DFT results

Vanadium incorporated on the Ti sublattice in W2Ti (Fd-3m) (substitution level 1/8) was studied in DFT (LDA) (remark: doubtful: it includes the strain energy of another functional's geometry), where its substitutional energy equals 1.14 eV.